Mg2ZnO3 (Immm); PBEsol; relative permittivity ε_r (electronic contribution, averaged over directions) 3.867; orientationally averaged refractive index in the long-wavelength limit 1.966
tetragonal PbZn3O4 (P-4m2, no. 115); BLYP (remark: doubtful); relative permittivity ε_r (electronic contribution, averaged over directions) 5.986; orientationally averaged refractive index in the long-wavelength limit 2.447
orthorhombic RbHO (Cmc21, no. 36); LDA; relative permittivity ε_r (electronic contribution, averaged over directions) 2.666; orientationally averaged refractive index in the long-wavelength limit 1.633
monoclinic LiCdInSe3 (Cm, no. 8), (001)-plane biaxial strain: +1.2%; PBEsol (remark: doubtful); relative permittivity ε_r (electronic contribution, averaged over directions) 6.698; orientationally averaged refractive index in the long-wavelength limit 2.588